First-principles data

Within r2SCAN+SOC, YZnNpO6 (P-31c) is found to have a valence spin splitting of 0.00 meV, a valence spin splitting coefficient α of 0.00 eV Å, a conduction spin splitting of 0.00 meV and a conduction spin splitting coefficient α of 0.00 eV Å. Ag3In2GaSe6 (C2) was studied in r2SCAN+SOC, where its valence spin splitting equals 13 meV, its valence spin splitting coefficient α equals 0.31 eV Å, its conduction spin splitting equals 0.00 meV and its conduction spin splitting coefficient α equals 0.11 eV Å. Within r2SCAN+SOC, Cs3Re3S4I4 (Fm-3m) is found to have a valence spin splitting of 0.00 meV, a valence spin splitting coefficient α of 0.00 eV Å, a conduction spin splitting of 0.00 meV and a conduction spin splitting coefficient α of 0.00 eV Å. Within r2SCAN+SOC, Rb2AgInCl6 double perovskite is found to have a valence spin splitting of 0.00 meV, a valence spin splitting coefficient α of 0.00 eV Å, a conduction spin splitting of 0.00 meV and a conduction spin splitting coefficient α of 0.00 eV Å. Within r2SCAN+SOC, cesium metatitanate (Cmcm) is found to have a valence spin splitting of 0.00 meV, a valence spin splitting coefficient α of 0.00 eV Å, a conduction spin splitting of 0.00 meV and a conduction spin splitting coefficient α of 0.00 eV Å. Ba2(CN2)Br2 (C2/m) was studied in r2SCAN+SOC, where its valence spin splitting equals 0.00 meV, its valence spin splitting coefficient α equals 0.00 eV Å, its conduction spin splitting equals 0.00 meV and its conduction spin splitting coefficient α equals 0.00 eV Å. Within r2SCAN+SOC, C9H9NO5S (P-1) is found to have a valence spin splitting of 0.00 meV, a valence spin splitting coefficient α of 0.00 eV Å, a conduction spin splitting of 0.00 meV and a conduction spin splitting coefficient α of 0.00 eV Å. C20H17NO (P-1) was studied in r2SCAN+SOC, where its valence spin splitting equals 0.00 meV, its valence spin splitting coefficient α equals 0.00 eV Å, its conduction spin splitting equals 0.00 meV and its conduction spin splitting coefficient α equals 0.00 eV Å. KLi3TiO4 (P-1) was studied in r2SCAN+SOC, where its valence spin splitting equals 0.00 meV, its valence spin splitting coefficient α equals 0.00 eV Å, its conduction spin splitting equals 0.00 meV and its conduction spin splitting coefficient α equals 0.00 eV Å. C11H20N2O4 (P-1) was studied in r2SCAN+SOC, where its valence spin splitting equals 0.00 meV, its valence spin splitting coefficient α equals 0.00 eV Å, its conduction spin splitting equals 0.00 meV and its conduction spin splitting coefficient α equals 0.00 eV Å. Within r2SCAN+SOC, Tl4SnS3 (P4/ncc) is found to have a valence spin splitting of 0.00 meV, a valence spin splitting coefficient α of 0.00 eV Å, a conduction spin splitting of 0.00 meV and a conduction spin splitting coefficient α of 0.00 eV Å. O1-nickel dioxide was studied in r2SCAN+SOC, where its valence spin splitting equals 0.00 meV, its valence spin splitting coefficient α equals 0.00 eV Å, its conduction spin splitting equals 0.00 meV and its conduction spin splitting coefficient α equals 0.00 eV Å. Within r2SCAN+SOC, C8H20F4O4Te (P2_1) is found to have a valence spin splitting of 0.00 meV and a conduction spin splitting of 22 meV. Within r2SCAN+SOC, C12H13B2N (P-1) is found to have a valence spin splitting of 0.00 meV, a valence spin splitting coefficient α of 0.00 eV Å, a conduction spin splitting of 0.00 meV and a conduction spin splitting coefficient α of 0.00 eV Å. BiAlO3 (I4/mcm) was studied in r2SCAN+SOC, where its valence spin splitting equals 0.00 meV, its valence spin splitting coefficient α equals 0.00 eV Å, its conduction spin splitting equals 0.00 meV and its conduction spin splitting coefficient α equals 0.00 eV Å. Within r2SCAN+SOC, ordered K0.5Na0.5Br (R-3m) is found to have a valence spin splitting of 0.00 meV, a valence spin splitting coefficient α of 0.00 eV Å, a conduction spin splitting of 0.00 meV and a conduction spin splitting coefficient α of 0.00 eV Å.